F-43m GaAs with [Ge_Ga] = 1.4×10²¹ cm⁻³ (6.25% of Ga sites), periodically repeated neutral dopants, lattice constants fixed at the undoped r2SCAN values
functional: DFT (r2SCAN)
remark: not checked against measurements
spin-orbit correction to the Fermi energy measured from the conduction band minimum of the undoped host with rigid bands at the same electron density: -0.001 eV

magnesium-doped GaAs (F-43m) with a dopant concentration of 6.9×10²⁰ atoms/cm³ (3.12% of the gallium replaced), periodically repeated neutral dopants, lattice constants fixed at the undoped r2SCAN values
functional: DFT (r2SCAN)
remark: not checked against measurements
spin-orbit-induced change in the band-filling energy E_v − E_F of the undoped host at equivalent rigid-band hole doping: 0.097 eV

Ta-doped In2O3 (Ia-3, 9.5×10²⁰ cm⁻³, 3.12% of In sites substituted), periodic array of neutral dopants, site beside 6 O, at the undoped r2SCAN lattice, site symmetry 2
functional: DFT (r2SCAN)
remark: not checked against measurements; another form is close in energy, and other methods may prefer it
spin-orbit correction to the Fermi energy measured from the conduction band minimum of the undoped host with rigid bands at the same electron density: -0.002 eV

2H-MoTe2 (P63/mmc) with a substitutional Nb_Mo density of 4.1×10²⁰ cm⁻³ (3.12% of the Mo sublattice), periodically doped layered bulk, dopants neutral, r2SCAN+rVV10 cell kept as before doping
functional: r²SCAN on r²SCAN+rVV10 geometries
remark: not checked against measurements
spin-orbit-induced change in the band-filling energy E_v − E_F of the undoped host at equivalent rigid-band hole doping: -0.017 eV

C2/m β-Ga2O3 with 2.78% F-for-O substitution (1.6×10²¹ dopants per cm³), periodic array of neutral dopants, site beside 3 Ga (1 of them tetrahedral), at the undoped r2SCAN lattice, site symmetry m
functional: DFT (r2SCAN)
remark: not checked against measurements; another form is close in energy, and other methods may prefer it
spin-orbit correction to the Fermi energy measured from the conduction band minimum of the undoped host with rigid bands at the same electron density: 0.000 eV

4H-SiC (P63mc) with a substitutional Al concentration of 1.0×10²¹/cm³ (2.08% of Si lattice sites), periodic array of neutral dopants, site beside 4 C (hexagonal), at the undoped r2SCAN lattice, site symmetry 3m
functional: DFT (r2SCAN)
remark: not checked against measurements; another form is close in energy, and other methods may prefer it
spin-orbit-induced change in the band-filling energy E_v − E_F of the undoped host at equivalent rigid-band hole doping: 0.004 eV

SiGe (F-43m) with B on 6.25% of the Si sites (1.5×10²¹ cm⁻³), ordered alloy, periodic array of neutral dopants, at the undoped r2SCAN lattice
functional: DFT (r2SCAN)
remark: not checked against measurements
spin-orbit-induced change in the band-filling energy E_v − E_F of the undoped host at equivalent rigid-band hole doping: 0.056 eV

SnO2 (P42/mnm) with W on 4.17% of the Sn sites (1.1×10²¹ cm⁻³), periodic array of neutral dopants, at the undoped r2SCAN lattice
functional: DFT (r2SCAN)
remark: not checked against measurements; dopant states pin the Fermi level, so the carrier count is an estimate
spin-orbit correction to the Fermi energy measured from the conduction band minimum of the undoped host with rigid bands at the same electron density: -0.001 eV

boron-doped Si3Ge (P-4m2) containing 7.5×10²⁰ cm⁻³ of substitutional B_Ge (6.25% of that sublattice), chemically ordered alloy, periodic neutral impurities, r2SCAN lattice of the undoped host
functional: DFT (r2SCAN)
remark: not checked against measurements
spin-orbit-induced change in the band-filling energy E_v − E_F of the undoped host at equivalent rigid-band hole doping: 0.036 eV

GaN (P63mc) with Ge on 6.25% of the Ga sites (2.7×10²¹ cm⁻³), periodic array of neutral dopants, at the undoped r2SCAN lattice
functional: DFT (r2SCAN)
remark: not checked against measurements
spin-orbit correction to the Fermi energy measured from the conduction band minimum of the undoped host with rigid bands at the same electron density: -0.001 eV

cubic In2O3 (Ia-3) doped with 1.9×10²¹ cm⁻³ Cl (4.17% of the O sites), periodically repeated neutral dopants, lattice constants fixed at the undoped r2SCAN values
functional: DFT (r2SCAN)
remark: not checked against measurements
spin-orbit correction to the Fermi energy measured from the conduction band minimum of the undoped host with rigid bands at the same electron density: -0.002 eV

4H-SiC (P63mc) with a substitutional Sb concentration of 1.0×10²¹/cm³ (2.08% of C lattice sites), periodic array of neutral dopants, site beside 4 Si (hexagonal), at the undoped r2SCAN lattice, site symmetry 3m
functional: DFT (r2SCAN)
remark: not checked against measurements; another form is close in energy, and other methods may prefer it
spin-orbit correction to the Fermi energy measured from the conduction band minimum of the undoped host with rigid bands at the same electron density: 0.000 eV

2H-MoS2 (P63/mmc) with a substitutional Nb_Mo density of 3.7×10²⁰ cm⁻³ (2% of the Mo sublattice), periodically doped layered bulk, dopants neutral, r2SCAN+rVV10 cell kept as before doping
functional: r²SCAN on r²SCAN+rVV10 geometries
remark: not checked against measurements
spin-orbit-induced change in the band-filling energy E_v − E_F of the undoped host at equivalent rigid-band hole doping: 0.000 eV

cadmium-doped InAs (F-43m) with a dopant concentration of 6.6×10²⁰ atoms/cm³ (3.7% of the indium replaced), periodically arranged neutral dopants, cell fixed to the undoped r2SCAN+rVV10 one
functional: DFT (r2SCAN)
remark: not checked against measurements
spin-orbit-induced change in the band-filling energy E_v − E_F of the undoped host at equivalent rigid-band hole doping: 0.097 eV

P-doped 3C-SiC (F-43m) with 3.7% of the Si sites substituted (1.8×10²¹ cm⁻³), periodically repeated neutral dopants, lattice constants fixed at the undoped r2SCAN values
functional: DFT (r2SCAN)
remark: not checked against measurements
spin-orbit correction to the Fermi energy measured from the conduction band minimum of the undoped host with rigid bands at the same electron density: 0.000 eV

Si3Ge (P-4m2) with In on 6.25% of the Ge sites (7.5×10²⁰ cm⁻³), ordered alloy, periodic array of neutral dopants, at the undoped r2SCAN lattice
functional: DFT (r2SCAN)
remark: not checked against measurements
spin-orbit-induced change in the band-filling energy E_v − E_F of the undoped host at equivalent rigid-band hole doping: 0.036 eV

zinc-doped InAs (F-43m) with a dopant concentration of 2.8×10²⁰ atoms/cm³ (1.56% of the indium replaced), periodically arranged neutral dopants, cell fixed to the undoped r2SCAN+rVV10 one
functional: DFT (r2SCAN)
remark: not checked against measurements
spin-orbit-induced change in the band-filling energy E_v − E_F of the undoped host at equivalent rigid-band hole doping: 0.083 eV

2H-MoSe2 (P63/mmc) with a substitutional Nb_Mo density of 6.7×10²⁰ cm⁻³ (4.17% of the Mo sublattice), periodically doped layered bulk, dopants neutral, r2SCAN+rVV10 cell kept as before doping
functional: r²SCAN on r²SCAN+rVV10 geometries
remark: not checked against measurements
spin-orbit-induced change in the band-filling energy E_v − E_F of the undoped host at equivalent rigid-band hole doping: 0.000 eV

ZnO (P63mc) with Sc on 2.78% of the Zn sites (1.2×10²¹ cm⁻³), periodic array of neutral dopants, at the undoped r2SCAN lattice
functional: DFT (r2SCAN)
remark: not checked against measurements
spin-orbit correction to the Fermi energy measured from the conduction band minimum of the undoped host with rigid bands at the same electron density: 0.001 eV

3C-SiC:Te (F-43m, 0.926% of Si sites, [Te] = 4.5×10²⁰ cm⁻³), periodically repeated neutral dopants, lattice constants fixed at the undoped r2SCAN values
functional: DFT (r2SCAN)
remark: not checked against measurements
spin-orbit correction to the Fermi energy measured from the conduction band minimum of the undoped host with rigid bands at the same electron density: 0.000 eV

Ti-doped ZnO (P63mc, 2.08% of Zn sites substituted, 8.8×10²⁰ cm⁻³), periodically repeated neutral dopants, lattice constants fixed at the undoped r2SCAN values
functional: DFT (r2SCAN)
remark: not checked against measurements
spin-orbit correction to the Fermi energy measured from the conduction band minimum of the undoped host with rigid bands at the same electron density: 0.000 eV

2H-WS2 (P63/mmc) with a substitutional Ta_W density of 5.7×10²⁰ cm⁻³ (3.12% of the W sublattice), periodically doped layered bulk, dopants neutral, r2SCAN+rVV10 cell kept as before doping
functional: r²SCAN on r²SCAN+rVV10 geometries
remark: not checked against measurements
spin-orbit-induced change in the band-filling energy E_v − E_F of the undoped host at equivalent rigid-band hole doping: -0.001 eV

F-43m InAs with [Be_In] = 1.1×10²¹ cm⁻³ (6.25% of In sites), periodically arranged neutral dopants, cell fixed to the undoped r2SCAN+rVV10 one
functional: DFT (r2SCAN)
remark: not checked against measurements
spin-orbit-induced change in the band-filling energy E_v − E_F of the undoped host at equivalent rigid-band hole doping: 0.102 eV

thallium-doped SiGe (F-43m) with a dopant concentration of 7.3×10²⁰ atoms/cm³ (3.12% of the germanium replaced), chemically ordered alloy, periodic neutral impurities, r2SCAN lattice of the undoped host
functional: DFT (r2SCAN)
remark: not checked against measurements
spin-orbit-induced change in the band-filling energy E_v − E_F of the undoped host at equivalent rigid-band hole doping: 0.055 eV

2H-MoTe2 (P63/mmc) with Nb on 12.5% of the Mo sites (1.6×10²¹ cm⁻³), bulk layered crystal, periodic array of neutral dopants, at the undoped r2SCAN+rVV10 lattice
functional: r²SCAN on r²SCAN+rVV10 geometries
remark: not checked against measurements
spin-orbit-induced change in the band-filling energy E_v − E_F of the undoped host at equivalent rigid-band hole doping: -0.008 eV

selenium-doped GaAs (F-43m) with a dopant concentration of 6.9×10²⁰ atoms/cm³ (3.12% of the arsenic replaced), periodically repeated neutral dopants, lattice constants fixed at the undoped r2SCAN values
functional: DFT (r2SCAN)
remark: not checked against measurements
spin-orbit correction to the Fermi energy measured from the conduction band minimum of the undoped host with rigid bands at the same electron density: -0.001 eV

GaN (P63mc) with Zn on 2.08% of the Ga sites (9.2×10²⁰ cm⁻³), periodic array of neutral dopants, at the undoped r2SCAN lattice
functional: DFT (r2SCAN)
remark: not checked against measurements
spin-orbit-induced change in the band-filling energy E_v − E_F of the undoped host at equivalent rigid-band hole doping: 0.002 eV